| formula | space group | system | theory | density of states within about 0.2 eV of the Fermi level [states/eV per atom] | mean Fermi velocity [10⁵ m/s] |
|---|---|---|---|---|---|
| GaBC | P-6m2 | on the lattice of AlBC | DFT (LDA) | 0.183 | 10.95 |